DFT results

When oxygen vacancy near the a-Al2O3/a-SiO2 interface (site in the amorphous Al2O3 film, 0.6 Å off interface 1, bonds to 1 aluminum and 1 silicon) is calculated with HISS (remark: one site in one model; a lower structure may be missing; the same calculation in HSE06 missed its lab check), the thermodynamic transition level ε(+2/0) relative to the valence band maximum of amorphous Al2O3 is 3.36 eV.